Simulation summary

Calculations on MgCe2Rb2S6 (C2/m) with DFT-HSE06 yield a computed energy gap of 2.53 eV.

With r2SCAN shifted to the HSE06 gap, we obtain for BiLaO3 (Pnma) a refractive index for 589 nm light polarised parallel to the a-axis of 2.22, a refractive index nb at 589 nm of 2.25 and a refractive index at 589 nm for light polarized along c of 2.30.

With DFT-r2SCAN, we obtain for PaCmO4 (R-3m) a magnitude of the Cm spin magnetic moment with spin-orbit coupling of 6.29 Bohr magnetons.

Calculations on CrVB4 (P6/mmm) with DFT-r2SCAN yield an average volume per atom of 7.9 Å3/atom.

Calculations on AuAgPt2Mg4 (R-3m) with DFT-r2SCAN yield a density of states at the Fermi level with spin-orbit coupling of 0.32 per eV per atom.

Calculations on CuPdCaGe2 (I-4m2) with DFT-r2SCAN yield a stiffness coefficient c11 of 147 GPa, a stiffness coefficient c12 of 45.1 GPa, a stiffness coefficient c13 of 75.9 GPa, a stiffness coefficient c33 of 147 GPa, a stiffness coefficient c44 of 38.4 GPa and a stiffness coefficient c66 of 24.4 GPa.

Calculations on C14H18CoN12O8 (P-1) with r2SCAN+rVV10 yield an average volume per atom of 9.8 Å3/atom.

With DFT-r2SCAN, we obtain for Ce3NiPt2InSn2 (Amm2) a plasma frequency ωp of 1.57 eV, a Fermi-surface rms average of vF of 1.64 ×10⁵ m/s, a product of resistivity and mean free path of 41.8 ×10⁻¹⁶ Ω m², a minimum plasma frequency of 0.99 eV, a maximum plasma frequency of 2.23 eV and a ρλ product along the best axis of 23.3 ×10⁻¹⁶ Ω m².